Q: What does DFT-PBEsol give for GaRhSc [Pnma]?
A: The D(E) averaged from about 0.4 eV below to about 0.4 eV above EF is 0.640 states/eV per atom.

Q: What does DFT-PBEsol give for MnNiSrGe₂ [I-4m2]?
A: The a is 4.131 Å, the c lattice constant is 10.50 Å, the crystal density is 6.421 g/cm3, the mean nearest-neighbour distance is 2.569 Å, the distance from germanium to the closest atom in its first coordination shell is 2.401 Å and the first-shell Ge bond distance (max.) is 2.401 Å.

Q: What does DFT-r2SCAN give for MnMg₃O₄ [Pmmm]?
A: The enthalpy of formation is -2.68 eV atom⁻¹.

Q: What does HISS give for Al₄AgCo₂Ir [C2/m] (C2/m order)?
A: The computed electronic band gap is 0.00 eV.

Task: estimate the EAM (force field) result for Ti3MoCu2 [P-3m1].
Answer: average volume per atom 15.7 A^3/atom

Q: What does HSE06+D3(BJ) give for PtTi₄Se₁₀ [P-3m1] (remark: doubtful)?
A: The computed lowest direct bandgap is 0.730 eV.

Q: What does rVV10 give for C₁₂H₁₂N₂O₂ [P-1] (at 3 GPa)?
A: The computed electronic band gap is 0.89 eV.

Task: estimate the DFT (LDA) result for Fe₂Si [P-3m1].
Answer: average volume per atom 10.1 A^3/atom